Calculated properties

formula & case & theory & remark & lg of the substrate-to-substrate uptake rate ratio, W(110) divided by SiO$_2$, T = 250 °C & lg of the substrate-to-substrate uptake rate ratio, W(110) divided by SiO$_2$, T = 400 °C & lg of the substrate-to-substrate uptake rate ratio, W(110) divided by SiO$_2$, T = 550 °C \\
\hline
bare W(110) versus amorphous SiO2 with 4.1 OH per nm² & initial uptake of WCl5 after the inhibitor aniline (100 Pa; a layer with a one-molecule gap in each cell wherever it stays), precursor at 10 Pa & transition-state theory on rev-vdW-DF2//r2SCAN+rVV10 (no better than guessing on published processes) & this method missed its lab check on sticking probabilities; first steps on ideal surfaces, not a film's selectivity; one patch of a glass that a learned potential made; the slab has a lower form; this approach missed its lab check on selectivity; uptake on W(110) may be too high & 1.3 & 2.0 & 2.3 \\